DFT results

Task: estimate the HSE06 result for B at the Zn position in Cd2HgZnTe4 (Amm2) (1 out of 4) (remark: doubtful: it includes the strain energy of another functional's geometry).
Answer: ΔE_sub 4.09 eV

Q: What does WC give for Zn substituting for Ga (4-fold site) in Ga4AlN3P2 (C2) (1 in 12) (remark: doubtful: it includes the strain energy of another functional's geometry)?
A: The ΔE_sub is 1.33 eV.

Task: estimate the BEEF-vdW result for Ga_Sn (site 2 of 2) in orthorhombic NbMoSn2S8 (Pmm2) (1 in every 4 substituted).
Answer: ΔE_sub 0.40 eV

Task: estimate the r2SCAN result for Te substituting for B in Ta3B2 (P4/mbm) (1 in 12).
Answer: ΔE_sub 5.06 eV

Q: What does r2SCAN+SOC give for Ag_Al (site 1 of 2) in D022 niobium trialuminide (1 in every 27 substituted) (remark: doubtful: it includes the strain energy of another functional's geometry)?
A: The ΔE_sub is 1.66 eV.

Q: What does r2SCAN give for B_Al (site 2 of 4) in trigonal In3GaAl4P8 (P3m1) (1 in every 12 substituted)?
A: The ΔE_sub is 2.38 eV.

Q: What does LDA give for Hf substituting for Zr in ZrIrPtZn (I-4m2) (1 in 8) (remark: doubtful: it includes the strain energy of another functional's geometry)?
A: The ΔE_sub is -0.20 eV.

Task: estimate the r2SCAN+SOC result for Au_Ge in trigonal niobium digermanide (NbGe2) (P3_212) (1 in every 18 substituted) (remark: doubtful: it includes the strain energy of another functional's geometry).
Answer: ΔE_sub 0.70 eV